{"compound": "rhombohedral N2SiZn", "space_group": "R3m", "system": "P = 10 GPa", "method": "DFT-PBEsol", "lattice constant a [Å]": 3.008, "lattice constant c [Å]": 15.26, "density [g/cm³]": 5.060, "mean distance to the nearest neighbour [Å]": 1.758, "mean distance from the Si site to its 4 nearest neighbours [Å]": 1.795}
{"compound": "D022 Al3Ta", "system": "+1% uniaxial deformation along [001]", "method": "EAM (force field)", "lowest optical phonon at the zone centre (negative if imaginary) [cm⁻¹]": 108.0}
{"compound": "tetragonal intermetallic TaWCo6", "space_group": "P4/mmm", "system": "-1.2% uniaxial deformation along [110]", "method": "EAM (force field)", "volume [Å³ per atom]": 12.3}
{"compound": "rock-salt AgCl", "space_group": "Fm-3m", "system": "-2% biaxial strain in the (111) plane", "method": "DFT-PBE", "energy relative to the unstrained cell [meV/atom]": 1.850, "mean in-plane stress, positive in tension [GPa]": -0.631}